Simulation summary

formula	space group	theory	remark	theoretical band gap on the k-point mesh, which may exceed the true gap (0 if below 0.1 eV) [eV]
cubic Mn₂Nb₂O₇	Fd-3m	PBE+U	-	2.04
tetragonal Sc₂NbCo₅B₂	P4/mbm	DFT-PBE	-	0.00
monoclinic BaLu₂Ni₂O₇	C2/m	PBE+U	-	0.00
Mn6SbCoO12	P1	PBE+U	-	0.00
tetragonal CoCrSbO₆	P4₂nm	DFT-r2SCAN	-	0.00
orthorhombic Ca₃Cr₂O₇	Cmc2₁	PBE+U	-	1.30
monoclinic SrLu₂Mn₂O₇	C2/m	PBE+U	-	0.00
MgCu2CrF7	Imma	DFT-r2SCAN	-	0.63
orthorhombic ErDyMnB₂	Pnma	DFT-PBE	4f levels left out	0.00
orthorhombic SrV₂Ru₂O₉	Cmc2₁	PBE+U	-	0.00
rhombohedral Dy₃Mn₆NiC₂	R-3m	DFT-PBE	4f levels left out	0.00
orthorhombic TbPrCr₇P₄	Pmn2₁	DFT-PBE	4f levels left out	0.00